Computed values

Calculations on the (001) surface of TeSe (P212121) (11.2 Å film) with r2SCAN meta-GGA (remark: doubtful: it includes the strain energy of another functional's geometry) yield a surface energy per unit area of 0.05 J/m². Calculations on BaZnP(110) surface (C2/m) (11.7 Å thick film) with HSEsol+SOC (remark: doubtful: this k-mesh is coarse for a metal) yield a conduction band minimum below the vacuum level of 2.24 eV. Calculations on LaSAt (R-3m) with r²SCAN+D3(BJ) yield a unit cell dimension a of 4.734 Å and a lattice parameter c of 33.84 Å. Calculations on Cu2CdGeSSe3(010) surface (Cm) (8.0 Å thick film) with r2SCAN meta-GGA yield an ionization energy of 5.57 eV.